When cubic LiMgAs (space group #216) (-0.75% uniaxial deformation along [001]) is calculated with PBE+D2, the strain energy per atom is 0.270 meV per atom and the uniaxial stress σ (positive in tension) is -0.602 GPa.
We ran PET-OMat-S (machine-learned potential) on orthorhombic HfPtSi2 (space group #26) ((010) in-plane biaxial strain of -2.4%) and found that its strain energy per atom is 11.03 meV per atom and its mean in-plane normal stress in the tension-positive convention is -4.619 GPa.
We ran PET-OMat-S (machine-learned potential) on rhombohedral NaAgClBr (space group #160) ((0001) in-plane biaxial strain of +0.75%) and found that its strain energy per atom is 0.351 meV per atom and its mean in-plane normal stress in the tension-positive convention is 0.305 GPa.
We ran vdW-DF-cx on hexagonal W3MoS8 (space group #187) (under biaxial strain of -4.5% in the (0001) plane, other dimensions fixed) and found that its strain energy per atom is 74.13 meV per atom and its mean in-plane normal stress in the tension-positive convention is -16.47 GPa.
We ran PBEsol on zinc blende ZnSe (+1% uniaxial deformation along [111]) and found that its strain energy per atom is 0.624 meV per atom and its uniaxial stress σ (positive in tension) is 0.981 GPa.
We ran PET-MAD-S 1.6 (machine-learned potential) on rhombohedral MgHgS2 (space group #160) (-2.4% uniaxial deformation along [11-20]) and found that its strain energy per atom is 2.033 meV per atom and its uniaxial stress σ (positive in tension) is -1.090 GPa.
When tetragonal CaMoS2Cl (space group #119) (+1.5% uniaxial deformation along [100]) is calculated with LDA (remark: doubtful), the strain energy per atom is 1.125 meV per atom.
We ran PET-OMat-S (machine-learned potential) on LuRu3B2 (space group P6/mmm) (+1.5% biaxial strain in the (0001) plane) and found that its strain energy per atom is 7.415 meV per atom and its mean in-plane normal stress in the tension-positive convention is 5.993 GPa.
We ran PBE on Ba2CaMoO6 (space group Fm-3m) (+3% biaxial strain in the (001) plane, other dimensions held) and found that its strain energy per atom is 19.82 meV per atom and its mean in-plane normal stress in the tension-positive convention is 6.760 GPa.
When a 2D sheet of SnZrS2Te2 (both in-plane lattice constants changed by -0.75%) is calculated with PET-MAD-S 1.6 (machine-learned potential), the strain energy per atom is 1.049 meV per atom and the avg. in-plane σ_2D (tension > 0) is -0.522 N/m.
We ran SevenNet-0 (machine-learned potential) on trigonal CoPt3Al6 (space group #156) ((0001) in-plane biaxial strain of +2.4%) and found that its strain energy per atom is 10.67 meV per atom and its mean in-plane normal stress in the tension-positive convention is 4.447 GPa.
We ran PET-OMat-S (machine-learned potential) on tetragonal VF2Cl (space group #123) ((110) in-plane biaxial strain of +0.5%) and found that its strain energy per atom is 0.309 meV per atom and its mean in-plane normal stress in the tension-positive convention is 0.553 GPa.
When orthorhombic tridymite (SiO2) (space group C2221) (+2.4% biaxial strain in the (001) plane, other dimensions held) is calculated with PET-MAD-S 1.6 (machine-learned potential), the strain energy per atom is 3.344 meV per atom and the mean in-plane normal stress in the tension-positive convention is 1.615 GPa.
When tetragonal TaRuCo2 (space group #123) (+3% shear deformation between [001] and [110]) is calculated with PET-OMat-S (machine-learned potential), the strain energy per atom is 5.795 meV per atom and the shear stress τ is 4.732 GPa.
When orthorhombic Zr2CrSi6 (space group #21) ((100) in-plane biaxial strain of -1.2%) is calculated with MACE-MPA-0 (machine-learned potential), the strain energy per atom is 4.550 meV per atom and the mean in-plane normal stress in the tension-positive convention is -4.206 GPa.
We ran vdW-DF-cx on tetragonal Li2PbSn (space group #123) (+1.5% uniaxial deformation along [110]) (remark: doubtful) and found that its strain energy per atom is 0.691 meV per atom.
When rhombohedral Mn3Fe8Co (space group #155) (-2.25% uniaxial deformation along [1-100], cell otherwise fixed) is calculated with PET-OMat-S (machine-learned potential), the strain energy per atom is 6.919 meV per atom and the uniaxial stress σ (positive in tension) is -9.973 GPa.
When a 2D sheet of AlCl3 (both in-plane lattice constants changed by +2%) is calculated with PBE, the strain energy per atom is 4.998 meV per atom and the avg. in-plane σ_2D (tension > 0) is 0.988 N/m.
When monoclinic TaW3Mo2 (space group #8) (-2% uniaxial deformation along [010]) is calculated with EAM (force field), the strain energy per atom is 6.779 meV per atom and the uniaxial stress σ (positive in tension) is -6.667 GPa.
We ran PBEsol on rhombohedral Y3Sc3InN7 (space group #160) ((0001) in-plane biaxial strain of -1.5%) and found that its strain energy per atom is 7.965 meV per atom and its mean in-plane normal stress in the tension-positive convention is -6.628 GPa.
We ran CHGNet 0.3.0 (machine-learned potential) on 2H-LiNbS2 (-3.6% uniaxial deformation along [11-20], cell otherwise fixed) and found that its strain energy per atom is 7.404 meV per atom and its uniaxial stress σ (positive in tension) is -4.468 GPa.
We ran PET-MAD-S 1.6 (machine-learned potential) on monoclinic Mg4Se3Te (space group #8) (under biaxial strain of +3% in the (001) plane, other dimensions fixed) and found that its strain energy per atom is 14.64 meV per atom and its mean in-plane normal stress in the tension-positive convention is 2.633 GPa.
We ran PET-OMat-S (machine-learned potential) on tetragonal Mn3Cu3ZnAl5 (space group #99) (+1.6% uniaxial deformation along [100]) and found that its strain energy per atom is 1.355 meV per atom and its uniaxial stress σ (positive in tension) is 2.004 GPa.
When tetragonal AlPS4 (space group #112) ((001) in-plane biaxial strain of +2%) is calculated with PET-MAD-S 1.6+D3(BJ) (machine-learned potential), the strain energy per atom is 3.674 meV per atom and the mean in-plane normal stress in the tension-positive convention is 1.193 GPa.